## polar o-phase of HfO2 (Pca2₁), (111) film, ε_biax = +1%, homogeneous ferroelectric switching, oxygen-crossing path, Pbcm intermediate structure
r2SCAN+rVV10 results
mean travel of the anions relative to the cations: 0.710 Å
effective charge of an anion over its travel: -2.05 e

## amorphous Al2O3 with 7.2 OH/nm², reaction O-[C4H12NSi]* + MoCl5 → O-MoCl4* + [C4H12NSi]Cl at a full inhibitor layer of bis(dimethylamino)dimethylsilane (bound by SiMe2(NMe2)2 + H* → SiC4H12N* + C2H7N; 1.8 per nm²), less one molecule per cell,, supercell area of 1.11 nm²
r2SCAN+rVV10 results
remark: not checked against measurements; an unconfirmed saddle; one patch of a glass that a learned potential made; other bonds change too; the slab has a lower form
transition-state energy (relative to the separated reactants): -0.87 eV
activation barrier (from the adsorbed state): 0.84 eV

## the aqueous reaction CH3COOH + SiF(NH2)2(NHSiH3) → SiF(NH2)2(OC(O)(CH3)) + SiH3(NH2), undissociated molecules at 1 mol/L in pure water, no explicit solvent
DLPNO-CCSD(T)/CBS//B3LYP-D4 plus ωB97M-V/SMD solvation results
remark: checked against only a few measurements
Gibbs energy of reaction at 25 °C: -17.0 kJ/mol

## bare amorphous InGaZnO4, Si atom (in Cl5Si2; bonded to 2 Cl and Si, and to O of the surface) of reacted Si2Cl6 (split into Cl5Si2 (on O and Zn) and Cl (on Ga)), coverage 0.86 per nm²
r2SCAN+rVV10 results
remark: one small patch, and a learned potential made the glass; other products may be lower
shortest bond length Si-Cl: 2.03 Å
longest bond length Si-Cl: 2.06 Å
bond length Si-Si: 2.37 Å
bond length Si-O (to the surface): 1.58 Å
height above the adsorbate-free surface's top heavy atom: 0.9 Å

## (0001) face of beta-Si3N4 carrying 6.0 NH2 and 6.0 NH groups per square nanometer, etch step (*N)2SiF2 + HF(g) + MeOH(g) → (*N)SiF3 + *NH + CH3OH(g) (HF breaking the Si-N back bond, with MeOH as the proton's relay; once the site has reacted with 1 HF; the site also has a dative bond to *NH2), in-plane cell area of 1.50 nm²
transition-state theory on rev-vdW-DF2//r2SCAN+rVV10 results
remark: r2SCAN+rVV10 missed its lab check on barriers; a lower adsorbed state, with the proton already passed, may exist; a lower path may exist
log10 of the rate constant of crossing the barrier in s⁻¹ (from the adsorbed state, 25 °C): -7.9
log10 of the rate constant of crossing the barrier in s⁻¹ (from the adsorbed state, 250 °C): 0.4
log10 of the rate constant of crossing the barrier in s⁻¹ (from the adsorbed state, 600 °C): 4.9

## Cl-covered Si(001)-2×1, strained by +1.5% in its plane, reaction SiH4(g) + Cl* → H* + SiH3Cl(g) (exchange with a surface group; the two bonds swap partners) at a surface Si atom, 2.44 nm² cell
r2SCAN+rVV10 results
remark: not checked against measurements
adsorption energy before reaction (negative if bound): -0.13 eV
reaction energy (from the separated reactants to the separated products): 0.00 eV
reaction energy (from the separated reactants to the adsorbed products, before desorption): -0.02 eV
desorption energy of the gaseous product: 0.01 eV

## gaseous SiH2(thf), name: dihydrido(tetrahydrofuran)silicon
binary-encounter-Bethe (BEB) theory on Hartree-Fock orbitals with an ωB97M-V threshold results
remark: not checked against measurements
electron-impact ionization rate coefficient (Maxwellian electrons, kT = 2 eV): 1.2e-15 m³/s
electron-impact ionization rate coefficient (Maxwellian electrons, kT = 3 eV): 6.2e-15 m³/s
electron-impact ionization rate coefficient (Maxwellian electrons, kT = 5 eV): 2.9e-14 m³/s
electron-impact ionization rate coefficient (Maxwellian electrons, kT = 10 eV): 1.2e-13 m³/s

## B2 MgAu in Pm-3m, r2SCAN structure
HSE06 + Boltzmann transport with a constant mean free path results
remark: not checked against measurements
transverse orbital magnetoresistance Δρ/ρ (averaged over three axes, with field times mean free path at 100 T nm): 0.62 %
transverse orbital magnetoresistance Δρ/ρ (averaged over three axes, with field times mean free path at 1000 T nm): 19 %
longitudinal orbital magnetoresistance Δρ/ρ (averaged over three axes, with field times mean free path at 100 T nm): 0.17 %
longitudinal orbital magnetoresistance Δρ/ρ (averaged over three axes, with field times mean free path at 1000 T nm): 5.9 %

## gas-phase dissociative ionization e⁻ + RuCpEt → RuEt⁺ (rearranged) + Cp + 2 e⁻
PBE0-D3(BJ)//ωB97X-D3(BJ) results
remark: not checked against measurements
thermochemical threshold energy at 0 K: 10.77 eV

## a-SiO2, reaction Si-O + H2S → Si-SH + H-O of one molecule with one Si-O bond, lowest-lying among such bonds considered
r2SCAN+rVV10 results
remark: barely checked against measurements; a learned potential made the glass; probably about 0.2 eV too low, to judge by coupled cluster on molecules
transition-state energy (relative to the free gas and the empty glass): 1.00 eV

## cleavage of the CrOCl2–Cl bond in gas-phase CrOCl3
CCSD(T)//ωB97X-D3(BJ) results
remark: not checked against measurements; some of this molecule's thresholds have a large triples correction
bond dissociation energy at 0 K: 2.35 eV

## TaSe3 in P2_1/m, no. 11, geometry optimized at the r²SCAN level, axis convention b < a < c
r2SCAN+SOC results
remark: without dispersion, so weakly bound layers or chains may lie too far apart; its Fermi surface is small, so slight doping could change this greatly
product ρλ of resistivity and mean free path (constant mean free path, from the conductivity's mean over directions): 192 ×10⁻¹⁶ Ω m²

## CH3CH(CH3)NC(CH3)N adsorbed on Cu(111)
rev-vdW-DF2 results
remark: this method missed its lab check
formation energy (against CH4(g), NH3(g) and H2(g)): 4.53 eV

## Mo(110) (clean surface), MoO2Br2 adsorbed on a full inhibitor layer of aniline (bound by aniline → C6H6N* + ½ H2; 2.6 per nm²), supercell area of 1.54 nm²
optB88-vdW//r2SCAN+rVV10 results
remark: not checked against measurements; the adsorbed precursor has a lower state, perhaps behind a barrier; the inhibitors move aside, over an unknown barrier
molecular adsorption energy (negative if bound): -1.04 eV

## Ca2Rh5B4 in Fmmm, r2SCAN structure, axes a < b < c
GGA-PBEsol results
mean Fermi velocity: 4.33 ×10⁵ m/s

## CH2CCH2_ads → CH2CCH_ads + H_ads on aluminum-terminated RuAl(100)
optB88-vdW//rev-vdW-DF2 results
remark: not checked against measurements
reaction energy (each species adsorbed separately): 0.30 eV

## pristine TiN(100), reaction SiMe3Cl → SiC3H9* + Cl* (SiMe3Cl = chlorotrimethylsilane), supercell area of 1.16 nm²
rev-vdW-DF2//r2SCAN+rVV10 results
remark: not checked against measurements
reaction energy (from the separated reactants to the adsorbed products, with the surface annealed): -1.11 eV

## bare Ru(0001) slab, N atom (in C6H6N; bonded to H and C, and to Ru of the surface) of the adsorbed product of the step aniline → NHPh* + H* (aniline dissociates at a bond to H), adsorption density 0.99 nm⁻²
PBEsol ΔSCF on r2SCAN+rVV10 geometries results
remark: its lab check passed, but had no case like this; the product may have lower forms
core-level N 1s binding energy (from the Fermi level, calibrated to one measured line): 397.56 eV

## Si2N2O in Cmc2_1, no. 36, substitutional phosphorus on the silicon site neighboring a hydrogen interstitial defect, q = -1, S = 1/2, approximately C1 symmetry
DD-PBE0 on HSE06 geometries results
remark: this charge is never the stable one
net spin on all the H atoms: 0.00 electrons
net spin on all the N atoms: 0.20 electrons
net spin on all the O atoms: 0.08 electrons
net spin on all the P atoms: 0.68 electrons
net spin on all the Si atoms: 0.04 electrons

## Mn_3 cluster on 1L-WSe2, non-reacted adsorption configuration
rev-vdW-DF2 results
remark: the same calculation in r2SCAN+rVV10 missed its lab check; the heaped form may be barely stable, or a saddle
energy of the heaped or upright form less the flat-lying form: -0.34 eV

## H-covered Si0.75Ge0.25(001)-2×1, reaction H* + H* → H2(g) (recombinative desorption) at the two atoms of one dimer (Si-H and Si-H), 2.41 nm² cell
transition-state theory on ωB97M-V//r2SCAN+rVV10 with a CCSD(T) cluster correction results
remark: r2SCAN+rVV10 missed its lab check on barriers; one random arrangement of the alloy
log10 of the rate constant of crossing the barrier in s⁻¹ (400 °C): -8.0
log10 of the rate constant of crossing the barrier in s⁻¹ (600 °C): -3.1
log10 of the rate constant of crossing the barrier in s⁻¹ (800 °C): 0.0
log10 of the rate constant of crossing the barrier in s⁻¹ (1000 °C): 2.2

## TiF4 in Pnma, no. 62
rev-vdW-DF2 results
remark: not checked against measurements; has imaginary modes
harmonic free energy of formation at 200 °C (from solid Ti and F2 gas at 1 bar): -3.129 eV/atom
harmonic free energy of formation at 300 °C (from solid Ti and F2 gas at 1 bar): -3.067 eV/atom
harmonic free energy of formation at 400 °C (from solid Ti and F2 gas at 1 bar): -3.007 eV/atom

## wurtzite GaN containing 33.3 at.% gadolinium relative to total cations, zero stress, one Ga32Gd16N48 special quasirandom structure (SQS), single-domain
r2SCAN meta-GGA results
remark: not checked against measurements
piezoelectric constant e33: 1.51 C/m²
piezoelectric constant e31: -0.64 C/m²
piezoelectric constant e15: -0.35 C/m²
piezoelectric constant e31,f of a clamped film: -1.41 C/m²

## elementary step IrCl(CO)3* + AlH2* → Ir(CO)3* + AlH2Cl* on Al/Ir-terminated IrAl(110)
RPBE//rev-vdW-DF2 results
remark: this method puts whole depositions too far uphill; a bond is so stretched that an adsorbate may be little more than its pieces
reaction energy (each species adsorbed separately): -1.83 eV

## SrCdGe in Pnma, no. 62, geometry optimized at the r²SCAN level, axis convention b < a < c
HSE06 + Boltzmann transport with a constant mean free path results
remark: not checked against measurements; its Fermi surface is small, so slight doping could change this greatly
transverse orbital magnetoresistance Δρ/ρ (averaged over three axes, with field times mean free path at 100 T nm): 8.0 %
transverse orbital magnetoresistance Δρ/ρ (averaged over three axes, with field times mean free path at 1000 T nm): 220 %
longitudinal orbital magnetoresistance Δρ/ρ (averaged over three axes, with field times mean free path at 100 T nm): 2.6 %
longitudinal orbital magnetoresistance Δρ/ρ (averaged over three axes, with field times mean free path at 1000 T nm): 17 %

## zinc-blende GaAs in F-43m, N on As's site next to interstitial H, charge +1, C3v symmetry, local vibrational mode: the 3rd highest of 4, 2-fold degenerate
r2SCAN meta-GGA results
isotope shift of the harmonic wavenumber (D in place of the defect's H): -17.4 cm-1
harmonic H/D wavenumber ratio (D in place of the defect's H): 1.042
isotope shift of the harmonic wavenumber (¹⁵N in place of ¹⁴N at the defect's N): -12.4 cm-1

## a-InGaZnO (In:Ga:Zn = 2:1:1), In atom (bonded to 5 O; 3.89 Å from the defect) at an O vacancy (charge +2; the missing O was bonded to 1 In, 1 Ga and 2 Zn; nearest metals Zn at 1.9 Å, Ga at 2.0 Å, In at 2.0 Å, Zn at 2.7 Å and Zn at 3.7 Å)
r2SCAN meta-GGA results
remark: such values missed their lab check, which had only other elements; a learned potential made the glass; includes a lasting rearrangement of the glass
quadrupole coupling C_Q of ¹¹⁵In: -267 MHz
field-gradient asymmetry η: 0.38

## H3PO4-induced splitting of SiF3-OSi(OH)3 (SiO2 model cluster) at its Si–O bond with H3O⁺ as co-reactant under aqueous conditions, with 3 extra water molecules treated explicitly, 1 mol L⁻¹ preassembled etchant, via an associative pathway
ωB97M-V/C-PCM//B3LYP-D4 results
remark: this method missed its lab check
Gibbs energy barrier at 25 °C (largest rise from the reactants or any minimum reached first): 64.9 kJ/mol
log10 of the Eyring rate per bond in s⁻¹ (25 °C, 1 mol/L of preassociated etchant): 1.4

## H-covered Si(001)-2×1, with one Sn atom just under the site, reaction H* + H* → H2(g) (recombinative desorption) at the two atoms of one dimer (Si-H and Si-H), 2.36 nm² cell
rev-vdW-DF2//r2SCAN+rVV10 results
remark: r2SCAN+rVV10 missed its lab check on barriers
activation barrier: 2.44 eV
reverse barrier (from the adsorbed products): 0.62 eV

## W(110) (clean surface), diethyl disulfide adsorbed, cell footprint 1.13 nm², gas pressure set to 10 Pa
transition-state theory on optB88-vdW//r2SCAN+rVV10 results
remark: not checked against measurements; a lower, reacted state exists
log10 of the equilibrium fractional coverage by the intact molecule, ignoring reactions (250 °C): 0.0

## a free-standing (001) film of 6 cation layers cut from tetragonal (P42/nmc) Hf0.5Zr0.5O2, indexed on a 3.6 × 3.6 × 5.2 Å cell, Hf and Zr in alternate planes, with 2 HCl taken up on each face per 26 Å² cell
PBEsol on r2SCAN+rVV10 geometries results
remark: not checked against measurements; sensitive to the arrangement of H
magnitude of the difference between its faces' vacuum levels: 0.00 eV

## CH adsorbed on Rh(111) precovered with 4.0 C per nm², 1.01 nm² cell
RPBE//rev-vdW-DF2 results
remark: the same calculation in rev-vdW-DF2 missed its lab check on clean surfaces
formation energy (against CH4(g) and H2(g)): 1.27 eV
change in adsorption energy from the clean surface (positive if weaker): 0.25 eV